r²SCAN predicts that Rb2SnAs2 (Ibam, #72) has a formation energy from the elements of -0.55 eV/atom.

PBEsol gives TiTaSi3C5 (P3m1, #156) (remark: without LO-TO splitting) a highest phonon wavenumber at q = 0 (without LO–TO splitting) of 792 cm-1.

SOGGA gives TiPt2In (P4/mmm, #123) (in the ScPt2In lattice) (remark: without LO-TO splitting) a highest phonon wavenumber at q = 0 (without LO–TO splitting) of 259 cm-1.

HSE06 gives ZnGePAs (Cc, #9) a volume of 21.4 A^3/atom.

r²SCAN predicts that MgIr3 (Imm2) (at 3 GPa) has a density of states N(E) averaged over approximately EF ± 0.2 eV of 0.436 states/eV per atom and a Fermi-surface average of vF of 5.918 10⁵ m/s.

r²SCAN gives ordered ZrSi0.5Ge0.5O4 (I-4m2, #119) a volume of 11.4 A^3/atom.

r²SCAN predicts that Ca2EuZn2Ga (I4/mmm, #139) has a bulk modulus B0 of 38 GPa.

evGW@r2SCAN predicts that ordered Sn0.25Si0.75 (P3m1, #156) (-1% uniaxial strain parallel to [0001]) (remark: doubtful) has a theoretical bandgap energy of 0.64 eV.

r2SCAN+D4 predicts that SrMgZnAl (F-43m, #216) (at a pressure of 1.5 GPa) has a volume of 22.4 A^3/atom.

HSE06 gives ordered Sr2Zn0.5Cd0.5PAs (Pm, #6) a theoretical bandgap energy of 0.99 eV.

LDA gives ordered Ca2AuSb0.5P0.5 (P2/m, #10) (in the Ca4Au2AsP lattice) a density of states N(E) averaged over approximately EF ± 0.2 eV of 0.249 states/eV per atom.

LDA predicts that ordered In0.2Ga0.8P0.8Sb0.2 (R3m, #160) has a volume of 22.3 A^3/atom.